Computed values

formula	case	method	remark	result
unsupported 6-cation-layer slab model of the rutile (P42/mnm) TiO2 (110) surface	(2×1) slab cell, clean, 1 Zn-for-Ti substitution and 1 V_O per 38 Å² surface unit cell, dopants at the slab centre	PBEsol on r²SCAN+rVV10 geometries	not checked against measurements	solution energy (taking up wurtzite ZnO and giving off rutile TiO2) 1.503 eV per Zn; vacuum-level step change abs(ΔE_vac(doped) − ΔE_vac(undoped)) 0.29 eV
a free-standing (-111) film of 6 cation layers cut from monoclinic (P21/c) Hf0.5Zr0.5O2	Hf and Zr in alternate planes, bare, doped with 1 Zn for Hf and 1 O vacancy per 44 Å² cell, dopants in the second cation layer	PBEsol on r²SCAN+rVV10 geometries	not checked against measurements	ΔE_sol for host + wurtzite ZnO → doped host + monoclinic HfO2 1.709 eV per Zn; change in the vacuum level difference across the slab relative to the undoped slab (surface closer to the dopants minus surface farther away) -0.04 eV